compound; space group; system; functional; remark; highest-frequency Γ mode without LO–TO splitting [cm^-1]
BaVBiO6; P312, #149; -; r²SCAN+D3(BJ)-ATM; without LO-TO splitting; 675
TaFe3Ni2; Fmm2, #42; -; SevenNet-l3i5 (machine-learned potential); "doubtful: it relaxed to a cell whose proportions differ from the given one's by over 8%; without LO-TO splitting"; 395
SrCu2SiSe2Te2; C2, #5; on the lattice of BaCu2SiSe2Te2; PET-MAD-S 1.6 (machine-learned potential); without LO-TO splitting; 400
Ti3Ru2Au; P4/mmm, #123; -; PBEsol; without LO-TO splitting; 317
Si4GeSn3; Pmm2, #25; -; PET-OMAD-S (machine-learned potential); without LO-TO splitting; 432
MoPtGe; P2_1/m, #11; -; HSE06; without LO-TO splitting; 271
La2PSb; P4/mmm, #123; -; LDA; without LO-TO splitting; 176
ScPdGa; P-6m2; -; HSE06; without LO-TO splitting; 230